Computed values

* half-Heusler BiCoZr, uniaxial [110] strain of -1%: PBEsol volume 19.2 Å³/atom
* CdO2 (Pa-3), in the ZnO2 lattice: HSE06 calculated band gap 3.84 eV
* Cd6SSeTe4 (P3m1): r²SCAN volume 32.4 Å³/atom
* MgPtV6 (Pm-3): HSE06 density of states within about 0.2 eV of the Fermi level 0.778 states/eV per atom
* PtSnS2TeSe (C2/m), uniaxial [010] strain of +2.4%, laterally clamped: r²SCAN+D3(BJ) lowest optical phonon at the zone centre (negative if imaginary) 69.19 cm⁻¹
* ordered In0.2Ga0.8N (Imm2): PET-OMAD-S (machine-learned potential) shear modulus (Hill average) 84.82 GPa, Young's modulus (Hill average) 217.8 GPa, Poisson's ratio (Hill average) 0.284, Vickers hardness (empirical estimate) 12.81 GPa, longitudinal speed of sound in a polycrystal 6.651 km/s, transverse speed of sound in a polycrystal 3.655 km/s
* CuAgZr2 (P4/mmm): AM05 (remark: without LO-TO splitting) top optical phonon 203 cm-1
* Pb2CaBr6 (C2/m): rVV10 volume 33.9 Å³/atom
* CuZrTi (I4mm): r²SCAN+rVV10 energy of formation -0.12 eV/atom
* W2VZrN2 (Amm2), in the ZrTiW2N2 lattice: optPBE-vdW density of states within about 0.2 eV of the Fermi level 0.677 states/eV per atom
* Al2Co4NbTi (Pmm2): r²SCAN phonon-limited resistivity at 300 K 72.7 μΩ cm
* Zn5Mg3S7Se (P3m1): PBEsol bulk modulus 68 GPa